CuBSeS [I212121, no. 24], temperature: 300, bands: hse06, carriers: holes, doping: 19 / strained cells' stresses (r²SCAN) / longitudinal modulus, as AMSET was given it: 188 GPa
CaMgAsI [P-3m1, no. 164], temperature: 300, carriers: holes, doping: 19 / strained cells' stresses (r²SCAN+rVV10) / longitudinal modulus, as AMSET was given it: 50 GPa
sulvanite copper niobium sulfide, temperature: 600, bands: hse06, carriers: electrons, doping: 21 / strained cells' stresses (r²SCAN+rVV10) / longitudinal modulus, as AMSET was given it: 85 GPa
Cs3Au3Sb2 [R-3m], temperature: 600, carriers: holes, doping: 19 / strained cells' stresses (r²SCAN+rVV10) / longitudinal modulus, as AMSET was given it: 31 GPa
tetragonal lead(II) titanate, temperature: 300, bands: hse06, carriers: holes, doping: 19 / strained cells' stresses (r²SCAN) / longitudinal modulus, as AMSET was given it: 131 GPa
SrMg2N2 [P-3m1, no. 164] / r2SCAN / longitudinal modulus, as AMSET was given it: 205 GPa / electronic permittivity, as AMSET was given it: 5.4 / static permittivity, as AMSET was given it: 16.0 / polar phonon's effective energy: 54 meV / holes' deformation potential: 3.1 eV / mobility of holes at 300 K by AMSET along the second-best axis: 14 cm²/(V s)
Li2Hg2Te3 [Imm2, no. 44], temperature: 300, carriers: electrons, doping: 19 / strained cells' stresses (r²SCAN+rVV10) / longitudinal modulus, as AMSET was given it: 46 GPa
strontium dihydride [Fm-3m, no. 225], temperature: 300, carriers: holes, doping: 19 / strained cells' stresses (r²SCAN+rVV10) / longitudinal modulus, as AMSET was given it: 74 GPa
AgTmTe2 [P-3m1, no. 164] / strained cells' stresses (PBEsol) / longitudinal modulus, as AMSET was given it: 90 GPa
orthorhombic SiP2 [Pnma], temperature: 300, bands: hse06, carriers: holes, doping: 19 / strained cells' stresses (r²SCAN) / longitudinal modulus, as AMSET was given it: 49 GPa
SiBrCl [P21/m, no. 11], temperature: 300, carriers: holes, doping: 19 / strained cells' stresses (r²SCAN+rVV10) / longitudinal modulus, as AMSET was given it: 20 GPa
RbScTe2 [R-3m, no. 166] / strained cells' stresses (r²SCAN+rVV10) / longitudinal modulus, as AMSET was given it: 62 GPa
YBiBr6 [R3, no. 146], temperature: 300, bands: hse06, carriers: holes, doping: 19 / strained cells' stresses (r²SCAN+rVV10) / longitudinal modulus, as AMSET was given it: 21 GPa
SrPb3Ti4O12 [I4mm, no. 107], temperature: 300, bands: hse06, carriers: holes, doping: 19 / strained cells' stresses (r²SCAN) / longitudinal modulus, as AMSET was given it: 115 GPa
LiSbTe2 [R-3m, no. 166], temperature: 600, carriers: holes, doping: 19 / strained cells' stresses (r²SCAN+rVV10) / longitudinal modulus, as AMSET was given it: 69 GPa
NaScS2 [P63/mmc, no. 194], temperature: 300, bands: hse06, carriers: holes, doping: 19 / strained cells' stresses (r²SCAN) / longitudinal modulus, as AMSET was given it: 99 GPa